an O vacancy near the a-Al2O3/c-In2O3(001) (bixbyite) interface (within a-Al2O3, 3.0 Å beyond interface 1, first shell of 3 Al) was studied in TASK (remark: one site in one model; one charge is only metastable; not converged with the cell's size; a lower structure may be missing; the same calculation in HSE06 missed its lab check), where its transition level above valence band of bixbyite In2O3 (+2/+1) equals 4.45 eV and its transition level above valence band of bixbyite In2O3 (+2/0) equals 3.42 eV.